DFT results

Q: What does GGA-PBEsol give for a neutral copper vacancy in LuCu2O4 (I41/a, no. 88) (28-atom cell, from the pure elements)?
A: The formation energy is 2.4 eV.

Task: estimate the r²SCAN result for a neutral silver vacancy in Cs2ScAgF6 (Fm-3m, no. 225) (40-atom cell, from the pure elements).
Answer: formation energy 1.7 eV

Task: estimate the BLYP result for a neutral gallium-on-silicon antisite in Ta5Ga2Si (Fmmm, no. 69) (32-atom cell, from the pure elements) (remark: doubtful: it includes the strain energy of another functional's geometry).
Answer: formation energy 0.8 eV

Q: What does GGA-PBEsol give for a neutral H interstitial in La2Ni3AuAs4 (P-4m2) (30-atom cell, from the pure elements)?
A: The formation energy is 0.2 eV.

Q: What does r²SCAN give for a neutral cobalt vacancy in Fe3Co2Ni7 (Amm2, no. 38) (24-atom cell, from the pure elements)?
A: The formation energy is 1.8 eV.

Q: What does GGA-PBEsol give for a neutral Ni vacancy in AgNiPtO4 (Imma) (28-atom cell, from the pure elements)?
A: The formation energy is 2.9 eV.

Q: What does LDA give for a neutral selenium-on-thallium antisite (8-fold site) in Tl2SiSe3 (P-1, no. 2) (36-atom cell, from the pure elements) (remark: doubtful: it includes the strain energy of another functional's geometry)?
A: The formation energy is 1.8 eV.

Q: What does GGA-PBEsol give for a neutral germanium vacancy in SrCuGe (P63/mmc, no. 194) (24-atom cell, from the pure elements)?
A: The formation energy is 1.8 eV.

Task: estimate the HSE06 result for a neutral Mg-on-Zn antisite in Mg7Zn (P3m1) (72-atom cell, Mg-rich) (remark: doubtful: it includes the strain energy of another functional's geometry).
Answer: formation energy 0.1 eV

Q: What does SevenNet-0 (machine-learned potential) give for a neutral Ta vacancy (site 2 of 3) in VTa3NbC5 (R3m) (40-atom cell, from the pure elements)?
A: The formation energy is 4.0 eV.

Task: estimate the HSE06 result for a neutral F interstitial in ZnSnO3 (R32) (40-atom cell, from the pure elements) (remark: doubtful: it includes the strain energy of another functional's geometry).
Answer: formation energy 2.1 eV

Task: estimate the r²SCAN result for a neutral hydrogen vacancy (6-fold site) in Cs3PdH5 (P4/mbm, no. 127) (36-atom cell, from the pure elements).
Answer: formation energy 1.0 eV